Calculated properties

Crystal & Case & Functional & Remark & Result \\
\hline
amorphous Al$_2$O$_3$ with a surface OH density of 7.2 nm⁻² & C atom (bonded to 2 H, N and C; one of 2 alike) of intact adsorbed SiH3(NEt2), surface concentration Γ = 0.90 nm⁻² & r²SCAN on r²SCAN+rVV10 geometries & one small patch, and a learned potential made the glass; the surface is metastable, as it has a lower form & Q$_{Bader}$ of C (ground state) 0.33 e; QTAIM charge of C in the presence of the core hole, including the hole's charge -0.81 e; ΔN$_{Bader}$ of the adsorbate (core-hole state minus ground state, overestimates charge transfer) 0.10; difference between the highest and lowest initial-state C 1s shifts of like atoms 0.10 eV \\
sphalerite-structure Ga$_{0.75}$Sc$_{0.25}$N:Gd (4.17 at.% of cations) & relaxed lattice parameters and positions (zero stress), one Ga$_{34}$Sc$_{12}$Gd$_2$N$_{48}$ SQS, no configurational averaging & r²SCAN+rVV10 & not checked against measurements & unit-cell parameter a 4.617 Å \\
Σ3 (111) symmetric tilt grain boundary about the [1$\bar{1}$0] axis in CsCl-type RuAl, with Cu substituting for Al & 1.62 solute atoms/nm² & r²SCAN & not checked against measurements & segregation energy at the most favorable site relative to the corresponding bulk RuAl site, negative if segregating -0.65 eV \\
beta-silicon nitride & N$_{\mathrm{i}}$, charge +2, spin 1/2, about Cs symmetry, nucleus: N with 3 Si at 1.67 to 1.74 Å, 2.57 Å from the atom with the most spin & r²SCAN on HSE06 geometries & - & ¹⁴N nuclear quadrupole coupling constant -1.56 MHz; atomic spin population (Voronoi partitioning) 0.081 electrons \\
the aqueous equilibrium [Co(H2O)6]²⁺ + C2H4O7P2⁴⁻ ⇌ [Co(C2H4O7P2)(H2O)4]²⁻ + 2 H2O & ligand, in any protonation state: 1-hydroxyethane-1,1-diphosphonate & r²SCAN-D4/SMD//B3LYP-D4 with 12 explicit outer waters & the same calculation in ωB97M-V/SMD missed its lab check; the method's mean absolute error on like measurements is 1.9 log units & log10 of the complex formation constant at 25 °C 16.7 \\
gaseous chloromethane (CH3Cl) & C atom (bonded to 3 H and Cl), isolated-molecule calculation & r²SCAN+rVV10 & - & C–H bond length 1.09 Å; C–Cl bond length 1.78 Å \\
the gas-phase reaction Zn(nBu)Cl → ZnHCl + C4H8 & C4H8: 1-butene & PBE0-D3(BJ) & - & absolute value of the TS imaginary frequency 800 cm^-1; TS C-H bond distance (cleaving bond) 1.680 Å; TS Zn-C bond distance (cleaving bond) 2.053 Å; Zn-H distance of the forming bond at the TS 1.667 Å \\
gaseous Ga(SiHCl2)(CH3)2 & - & ωB97X-D3(BJ) & - & molecular dipole moment 2.85 D \\